First-principles data

the reaction Al(CH3CH(CH2)CH3)3Cl* → Al(CH3CH(CH2)CH3)3* + Cl* on Al/Cu-terminated η2-CuAl(001) (axes b < c < a) by optB88-vdW//rev-vdW-DF2 (remark: this method puts whole depositions too far uphill; a pose with a barely broken bond is lower) => surface reaction energy ΔE, each adsorbate in its own cell -0.06 eV
2×1-reconstructed silicon (100) surface with each dimer capped by one NH2 and one H, every NH2 at the same end along the row, reaction N-H* + Si2Cl6 → N-Si(SiCl3)Cl2* + HCl (first ligand exchange; SiCl3 = trichlorosilyl), simulation box cross-sectional area: 1.18 nm2 by transition-state theory on RPBE//r2SCAN+rVV10 (remark: r2SCAN+rVV10 missed its lab check on barriers; this method's largest rise lies between other states) => log10 of the reaction rate per free site (s⁻¹) from the gas phase at 1 Torr and 100 °C -15.4, log10 of the reaction rate per free site (s⁻¹) from the gas phase at 1 Torr and 200 °C -12.4, log10 of the reaction rate per free site (s⁻¹) from the gas phase at 1 Torr and 300 °C -10.4, log10 of the reaction rate per free site (s⁻¹) from the gas phase at 1 Torr and 400 °C -9.0
PtSi (space group Pnma), cleavage on the (101) plane, MnP-type structure, axes b < a < c, cut between atomic planes 0.78 Å apart, with Si outermost on both sides by r2SCAN+rVV10 on r2SCAN geometries (remark: not checked against measurements; in r2SCAN the structure is unstable, or nearly so, even before it's strained) => relaxed work of separation W_sep in the 1×1 surface cell (both surfaces combined) 3.33 J/m2, unrelaxed work of separation (both surfaces combined) 3.83 J/m2, σ_max of the rigid traction–separation curve (estimated at the r²SCAN peak position) 29.1 GPa
α-quartz silica, Cu in an interstitial position adjacent to a S-on-O substitution, charge 0, spin 1/2, about C1 symmetry, nucleus: O with 2 Si at 1.64 Å and 1 Cu at 2.15 Å, 2.15 Å from the atom with the most spin by hybrid DFT (HSE06) (remark: this charge is never the stable one) => N_p↑ − N_p↓ in the atom's PAW sphere 0.004 electrons